Simulation summary

Q: What does GGA-PBEsol give for Ruddlesden-Popper strontium orthostannate (space group I4/mmm, tetragonal) (-1.6% equibiaxial strain in (110)) (remark: doubtful)?
A: The directional harmonic mean hole mass ⟨1/mh*⟩⁻¹ is 1.333 m₀.

Q: What does LDA give for tetragonal indium gallium aluminum nitride InGaAl2N4 (space group P-42m, tetragonal) (uniaxial strain ε = +0.8% along [001])?
A: The directional harmonic mean hole mass ⟨1/mh*⟩⁻¹ is 0.485 m₀.

Task: estimate the LAK result for rhombohedral SnSi4C5 (space group R3m, rhombohedral).
Answer: directional harmonic mean hole mass ⟨1/mh*⟩⁻¹ 0.625 m₀

Task: estimate the GGA-PBE result for BaSrTi2O6 (space group Amm2) (remark: doubtful).
Answer: directional harmonic mean hole mass ⟨1/mh*⟩⁻¹ 1.178 m₀

Task: estimate the r²SCAN result for rhombohedral cadmium zirconate (space group R3c, rhombohedral).
Answer: directional harmonic mean hole mass ⟨1/mh*⟩⁻¹ 2.398 m₀, shear modulus (VRH average) 71.61 GPa, VRH Young's modulus 189.4 GPa, elastic stiffness c11 304.3 GPa and elastic stiffness c12 156.8 GPa

Task: estimate the GGA-PBE result for rhombohedral potassium lanthanum oxide KLaO2 (space group R-3m, rhombohedral) (+2.4% equibiaxial strain in (10-10)) (remark: doubtful).
Answer: directional harmonic mean hole mass ⟨1/mh*⟩⁻¹ 1.436 m₀

Q: What does PBE+D3 give for trigonal Mg2Br3I (space group P3m1, trigonal)?
A: The directional harmonic mean hole mass ⟨1/mh*⟩⁻¹ is 0.582 m₀.

Q: What does RPBE give for tetragonal lead zirconium hafnium oxide Pb2ZrHfO6 (space group P4mm, tetragonal)?
A: The directional harmonic mean hole mass ⟨1/mh*⟩⁻¹ is 0.661 m₀ and the ΔE relative to P4/mmm is -30.64 meV per atom.

Q: What does r²SCAN give for GaPO4 (space group I-4) (remark: doubtful)?
A: The directional harmonic mean hole mass ⟨1/mh*⟩⁻¹ is 4.597 m₀.

Q: What does r²SCAN+rVV10 give for hexagonal tungsten molybdenum telluride WMo3Te8 (space group P-6m2, hexagonal) (remark: doubtful)?
A: The directional harmonic mean hole mass ⟨1/mh*⟩⁻¹ is 1.467 m₀.

Task: estimate the PBE+D3 result for trigonal SnSi5C6 (space group P3m1, trigonal) (+1.2% equibiaxial strain in (0001)).
Answer: directional harmonic mean hole mass ⟨1/mh*⟩⁻¹ 0.624 m₀

Task: estimate the GLLB-SC result for monoclinic Pb6SeS5 (space group C2/m, monoclinic) (-0.75% equibiaxial strain in (010)) (remark: doubtful).
Answer: directional harmonic mean hole mass ⟨1/mh*⟩⁻¹ 0.176 m₀

Q: What does LDA give for tetragonal tungsten molybdenum oxide WMoO6 (space group P42_12, tetragonal) (remark: doubtful)?
A: The directional harmonic mean hole mass ⟨1/mh*⟩⁻¹ is 1.712 m₀.

Task: estimate the GGA-PBEsol result for SnSiO4 (space group P2) (remark: doubtful).
Answer: directional harmonic mean hole mass ⟨1/mh*⟩⁻¹ 5.032 m₀

Q: What does r²SCAN+D4 give for SiO2 (space group P6222) (+2% biaxial strain in the (11-20) plane, other dimensions held) (remark: doubtful)?
A: The directional harmonic mean hole mass ⟨1/mh*⟩⁻¹ is 2.779 m₀.

Q: What does GGA-PBE give for monoclinic sodium silver chloride NaAg4Cl5 (space group C2/m, monoclinic) (same cell size and shape as NaAg4Br5) (remark: doubtful)?
A: The directional harmonic mean hole mass ⟨1/mh*⟩⁻¹ is 1.270 m₀.